RbK4BH4 (Pmmn); PBEsol; crystallographic density Dx 1.16 g/cm3; DOS(EF) 0.33 per eV per atom
monoclinic silicon(IV) oxide (SiO₂) (No. 12); r2SCAN+rVV10; crystallographic density Dx 2.69 g/cm3; signed distance to the hull of all other phases (positive above) 28 meV/atom; atomization energy per atom 6.53 eV/atom [experiment: SiO2 (hexagonal): density 2650 kg/m³, or 2.65 g/cm³ (298 K); SiO2 (phase not stated): cohesive energy 433 kcal/mol, or 6.26 eV per atom]
MgPt5Si (P4/mmm); r2SCAN; crystallographic density Dx 15.86 g/cm3; signed distance to the hull of all other phases (positive above) 11 meV/atom; atomization energy per atom 5.66 eV/atom; DOS(EF) 0.59 per eV per atom
monoclinic mercury(II) chromate (HgCrO₄) (No. 15); r2SCAN+rVV10; crystallographic density Dx 6.49 g/cm3; atomization energy per atom 3.99 eV/atom [experiment: HgCrO4 (monoclinic): density 6.06 g/cm³ (298 K)]